DFT results

Within DFT-PBEsol, Sr₂Ga₂Bi (space group Cmmm) ((001)-plane biaxial strain: +2%) is found to have a density of states N(E) averaged over approximately EF ± 0.2 eV of 0.623 states/eV per atom, a strain energy Es of 4.664 meV atom⁻¹ and a mean in-plane stress (negative in compression) of 0.954 GPa. Ir₃Si (space group I4/mcm) was studied in BLYP (remark: doubtful: the average over energy may be far from the value at the Fermi level itself, and can even change the other way), where its density of states N(E) averaged over approximately EF ± 0.2 eV equals 0.581 states/eV per atom. Within DFT-PBEsol, Ti₂V₂SiGe (space group I4mm) is found to have a density of states N(E) averaged over approximately EF ± 0.2 eV of 0.560 states/eV per atom. TaHf₆ (space group I4/mmm) was studied in HISS (remark: doubtful), where its density of states N(E) averaged over approximately EF ± 0.2 eV equals 0.984 states/eV per atom. Zr₂Co₂Au (space group Immm) was studied in DFT (r2SCAN) (remark: doubtful: the cells may be in different spin or electronic states, so their differences needn't come from the stated change), where its density of states N(E) averaged over approximately EF ± 0.2 eV equals 0.549 states/eV per atom. Within SG4, In₅N₃As₂ (space group R3m) (remark: doubtful) is found to have a density of states N(E) averaged over approximately EF ± 0.2 eV of 0.112 states/eV per atom. Ca₃Cu₂O₅ (space group Immm) was studied in TM, where its density of states N(E) averaged over approximately EF ± 0.2 eV equals 0.233 states/eV per atom. Pb2Sn2MgS5 (space group R3m) (at 8 GPa) was studied in DFT (LDA), where its density of states N(E) averaged over approximately EF ± 0.2 eV equals 0.047 states/eV per atom.